DFT results

[PET-OMat-S (machine-learned potential)] Co2NiSi6 (Cmcm): total-energy difference E − E(ordered I4/mmm) = -2.914 meV per atom
[revPBE] CoNi2Si6 (Cmcm) (remark: doubtful: it includes the strain energy of another functional's geometry): total-energy difference E − E(ordered I4/mmm) = -2.248 meV per atom
[SevenNet-l3i5 (machine-learned potential)] PtPd2 (Cmmm): total-energy difference E − E(ordered I4/mmm) = -3.337 meV per atom
[WC] PtNi2 (Cmmm) (remark: doubtful: it includes the strain energy of another functional's geometry): total-energy difference E − E(ordered I4/mmm) = -34.95 meV per atom